First-principles data

Q: What does DFT-r2SCAN give for Al₂Sr₃P₄ [C2/c, No. 15]?
A: The formation energy per atom is -1.20 eV/atom.